Simulation summary

Task: estimate the HISS result for the (110) Sr2SnO4 surface (space group Cmce, No. 64) (7.8 Å thick).
Answer: electron affinity 1.7 eV

Q: What does r2SCAN give for the (010) surface of RbHgF2Br (space group P21/m) (7.3 Å film)?
A: The electron affinity is 3.5 eV.

Q: What does HSE12s give for the (010) K2VCl3F surface (space group Immm, No. 71) (12.2 Å thick) (remark: not the ground state)?
A: The electron affinity is 1.3 eV.

Q: What does vdW-DF3-opt2 give for a neutral Te vacancy in a sheet of InSiTe3 (30-atom cell) (remark: doubtful)?
A: The electron affinity is 4.6 eV.

Q: What does HSE06 give for the (010) Sr2ZnPBi surface (space group P2_1/m, No. 11) (8.9 Å thick)?
A: The electron affinity is 3.0 eV.

Task: estimate the mTASK result for the (010) YAsSe surface (space group Pnma, No. 62) (7.7 Å thick).
Answer: electron affinity 4.1 eV

Task: estimate the HSEsol result for the (110) surface of BaCaZnAs2 (space group Cmc21) (16.7 Å film).
Answer: electron affinity 1.8 eV

Q: What does PBEsol give for a two-dimensional structure of MgTeMoO6?
A: The electron affinity is 4.8 eV.

Q: What does HSE06 give for the (100) AgCuF3 surface (space group Pnma, No. 62) (5.5 Å thick) (remark: doubtful)?
A: The electron affinity is 4.6 eV.

Task: estimate the LDA result for a sheet of HfZr2TiS8 (space group P2) (1 layer).
Answer: electron affinity 5.7 eV

Q: What does r2SCAN give for a sheet of AlBiSe?
A: The electron affinity is 3.1 eV.

Task: estimate the HLE16 result for the (100) Hf2N2Se surface (space group Immm, No. 71) (7.1 Å thick).
Answer: electron affinity 3.6 eV

Task: estimate the N12 result for the (100) surface of Li2RaSiS4 (space group I-42m) (6.6 Å film).
Answer: electron affinity 2.6 eV

Task: estimate the mTASK result for a sheet of MoO2Cl2 (space group Pmc21) (2 layers).
Answer: electron affinity 5.7 eV

Q: What does r2SCAN give for the (010) YCuSTe surface (space group P2_1/c, No. 14) (11.0 Å thick)?
A: The electron affinity is 4.6 eV.

Q: What does LDA give for a two-dimensional structure of In4Se3S (space group Pm, No. 6) (1-layer) (remark: doubtful)?
A: The electron affinity is 4.7 eV.